Computed values

Q: What does r2SCAN+rVV10 give for ZrCl$_{4}$ on 1 ML fcc-site H preadsorbed on Ru(0001) (non-dissociative adsorption, θ = 0.99 nm⁻²)?
A: The Q$_{Bader}$(adsorbate), net is -0.02 e and the work function shift upon adsorption is -0.01 eV.

Q: What does scalar-relativistic ωB97M-V give for an isolated neutral He–Ca atom pair (lowest-energy state found, with respect to the isolated atoms) (remark: not checked against measurements)?
A: The pair potential V(r) at r = 1.2 Å is 8.909 eV, the pair potential V(r) at r = 1.3 Å is 6.181 eV, the pair potential V(r) at r = 1.4 Å is 4.307 eV, the pair potential V(r) at r = 1.5 Å is 3.038 eV, the pair potential V(r) at r = 1.6 Å is 2.186 eV and the pair potential V(r) at r = 1.8 Å is 1.237 eV.

Task: estimate the B2GP-PLYP-D3(BJ)//ωB97X-D3(BJ) result for gaseous PtBr2⁺ (doublet, cation of: platinum dibromide) (remark: a ground state's spin is unsure).
Answer: ΔE$_{elec}$ (quartet − doublet) 0.23 eV

Task: estimate the r2SCAN ΔSCF on r2SCAN+rVV10 geometries result for a Hf atom (in HfI3; bonded to 3 I, and to 3 O of the surface) of reacted HfI4 (split into HfI3 (on Al and O) and I (on Al)) on bare, unpassivated (0001) surface of the α polymorph of Al$_{2}$O$_{3}$ (adsorption density 0.73 nm⁻²) (remark: not checked against measurements; other products may be lower; less sure, as electrons probably drifted into a level that the hole pulls down; less sure for a transition metal in a compound).
Answer: Hf 4f7/2 CLS relative to Hf coordinated to 4 I in an isolated HfI$_{4}$ molecule -0.50 eV and final-state contribution to the Hf 4f7/2 core-level shift relative to Hf bonded to 4 I in gas-phase HfI$_{4}$ -0.56 eV

Task: estimate the scalar-relativistic r2SCAN result for an isolated neutral Co–Os atom pair (lowest electronic state identified).
Answer: energy spacing of the two most stable electronic configurations identified at an interatomic distance of 1.5 Å 0.05 eV, energy spacing of the two most stable electronic configurations identified at an interatomic distance of 1.6 Å 0.38 eV, energy spacing of the two most stable electronic configurations identified at an interatomic distance of 1.8 Å 0.64 eV and energy spacing of the two most stable electronic configurations identified at an interatomic distance of 2 Å 0.35 eV

Q: What does HSE06 on r2SCAN geometries give for a Zn atom (neighbours O at 1.91, 1.94, 2.03 and 2.03 Å; nearest metal Zn at 2.94 Å; 4.0 Å from the defect) at an O vacancy (charge +2; the missing O was bonded to 4 In; nearest metals In at 2.1 Å, In at 2.3 Å, In at 2.6 Å, In at 2.7 Å and Zn at 3.0 Å) in amorphous In-Zn-O with In:Zn = 1:1 (remark: such values missed their lab check; a learned potential made the glass; includes a lasting rearrangement of the glass)?
A: The electric quadrupole interaction constant C_Q(⁶⁷Zn) is 35.2 MHz and the quadrupolar asymmetry parameter η$_{Q}$ is 0.24.

Q: What does HSE06 give for Ta on Mo's site beside an adatom of H in free-standing monolayer 2H-MoTe2 (remark: the same atoms are lower as another defect; such sites, shapes and spins missed their lab check)?
A: The nearest-neighbor Ta–H distance in charge state 0 is 1.83 Å, the net Bader charge of Ta in the 0 charge state is 1.30 e, the nearest-neighbor H–Ta distance in charge state 0 is 1.83 Å, the net Bader charge of H in the 0 charge state is -0.25 e, the nearest-neighbor Ta–H distance in charge state -1 is 1.86 Å and the net Bader charge of Ta in the -1 charge state is 1.31 e.

Task: estimate the r2SCAN ΔSCF on r2SCAN+rVV10 geometries result for a Si atom (bonded to 2 H and 2 I) of intact adsorbed SiH2I2 on bare, unpassivated (110) RuAl (adsorption density 1.00 nm⁻²) (remark: its lab check passed, but had no case like this; at best metastable, as a reacted form is lower).
Answer: silicon 2p3/2 electron binding energy below the Fermi level after calibration against a single experimental peak 101.15 eV